{"compound": "reaction PhEt* + O* → cyclo[C(CHCH3)CHCHCHCHCH]* + OH* on Ru(10-11)", "system": "PhEt: ethylbenzene", "method": "harmonic transition-state theory on r2SCAN+rVV10//rev-vdW-DF2", "remark": "the same calculation in rev-vdW-DF2 missed its lab check on barriers", "log10 of the forward rate constant in s⁻¹ (200 °C, per site at unit coverages)": 0.2, "log10 of the forward rate constant in s⁻¹ (300 °C, per site at unit coverages)": 2.5, "log10 of the forward rate constant in s⁻¹ (400 °C, per site at unit coverages)": 4.1, "log10 of the backward rate constant in s⁻¹ (300 °C, per site at unit coverages)": 1.7}
{"compound": "elementary step CH2CN* + O* → CHCN* + OH* on Mo(110)", "method": "harmonic transition-state theory on optB88-vdW//rev-vdW-DF2", "remark": "the same calculation in rev-vdW-DF2 missed its lab check on barriers", "log10 of the forward rate constant in s⁻¹ (200 °C, per site at unit coverages)": -4.3, "log10 of the forward rate constant in s⁻¹ (300 °C, per site at unit coverages)": -1.3, "log10 of the forward rate constant in s⁻¹ (400 °C, per site at unit coverages)": 0.9, "log10 of the backward rate constant in s⁻¹ (300 °C, per site at unit coverages)": 6.5}